MnFePd6 (space group Fm-3m)
functional: PET-OMat-S (machine-learned potential)
incompressibility: 153 GPa